Simulation summary

TaRhP (Pnma), (010) slab, d_slab = 7.5 Å
functional: DFT-PBEsol
density of electronic states g(E) within roughly 0.2 eV on either side of the Fermi level: 0.717 states/eV per atom

ThAu2In, (110) thin film, ~12 Å thick, outermost Au replaced by Ag
functional: DFT-PBEsol
density of electronic states g(E) within roughly 0.2 eV on either side of the Fermi level: 0.536 states/eV per atom

CaPdMnGe2 (I-4m2)
functional: DFT-HSE06
density of electronic states g(E) within roughly 0.2 eV on either side of the Fermi level: 0.341 states/eV per atom
spin polarisation near the Fermi level: 17.39 %
maximum local spin moment: 4.151 μ_B

VCr (Fd-3m), (111) surface, 16.6 Å film
functional: DFT-HSE06
density of electronic states g(E) within roughly 0.2 eV on either side of the Fermi level: 0.667 states/eV per atom